Computed values

DD-r2SCANH predicts that tellurium-site arsenic (site 1 of 3) in tetragonal MgCd$_5$Te$_6$ (P-4m2) (1 out of 12) (remark: doubtful) has a total magnetic moment per cell of 0.000 μ_B and a maximum local spin moment of 0.000 μ_B.
WC gives the (001) surface of WRu2 (I41/amd) (11.7 Å film) a computed band gap of 0.00 eV.
r2SCAN meta-GGA gives orthorhombic Fe$_6$Pt$_5$Ni (Immm) a lattice constant a of 3.812 Å, a b-axis length of 7.418 Å, a lattice constant c of 11.47 Å, a mass density of 14.02 g/cm3, a nearest-neighbor distance averaged over all atoms of 2.621 Å and a closest atom–atom distance of 2.590 Å.
MACE-MPA-0 (machine-learned potential) predicts that neutral arsenic on the antimony site in rhombohedral InAl$_3$As$_3$Sb (R3m) (32-atom host supercell, chemical potentials taken from the elemental phases) has a formation enthalpy of -0.70 eV.